Simulation summary

CsCl-type RuSi (space group Pm-3m), Sb at infinite dilution by r2SCAN meta-GGA (remark: it replaces Si) → heat of solution at saturation 2.17 eV, change of volume 10.3 Å³ per solute atom
B2 CoAl, V at infinite dilution by r2SCAN meta-GGA (remark: it replaces Al) → heat of solution at saturation 0.34 eV, change of volume 1.3 Å³ per solute atom